1. single gas-phase pair of neutral Cu and Pt atoms, lowest-lying state found, measured from the free-atom dissociation limit: scalar-relativistic LDA (remark: not checked against measurements) pair interaction energy at an interatomic distance of 0.8 Å 442.4 eV, pair interaction energy at an interatomic distance of 0.9 Å 263.1 eV
2. the gas-phase dissociation SiH3(vinyl)⁺ → SiH3⁺ + C2H3: ωB97M-V//ωB97X-D3(BJ) (remark: not checked against measurements) dissociation energy (T = 0 K) 2.39 eV
3. SiMe3Cl adsorbed on α-cristobalite SiO2(101) with 4.9 F per nm², adsorbed as the whole molecule, 0.61 per square nanometre: HSE06-D3//r2SCAN+rVV10 (remark: not checked against measurements) adsorption energy (negative if bound) -0.48 eV
4. the gas-phase reaction AlEt3 + HF → AlEt2F + C2H6: transition-state theory on CCSD(T)//PBE0-D3(BJ) (remark: not checked against measurements; the reactants first form a complex; the barrier from the reactants' complex may be much higher) log10(k′/s⁻¹), with k′ the pseudo-first-order rate constant at 100 Pa co-reactant and 200 °C 5.3, log10(k′/s⁻¹), with k′ the pseudo-first-order rate constant at 100 Pa co-reactant and 300 °C 4.9, log10(k′/s⁻¹), with k′ the pseudo-first-order rate constant at 100 Pa co-reactant and 400 °C 4.6